Calculated properties

Sc5O4N (#166) by r2SCAN -> net moment 0.00 μB per atom
α-HgI2 (P42/nmc), carriers: both by HSE06 with spin-orbit coupling where it matters, averaged at 300 K -> mean hole mass in HSE06 0.63 mₑ [experimental value: HgI2 (phase not stated): hole mass 1.03 m_e (single crystal, in the basal plane, 1.2 K, cyclotron resonance)]
K2CaPb(CO3)2F2 (#25) by rev-vdW-DF2 -> density 3.72 g/cm³
CdZnInOF5 (Cmmm) by r2SCAN -> electronic permittivity by r2SCAN 2.76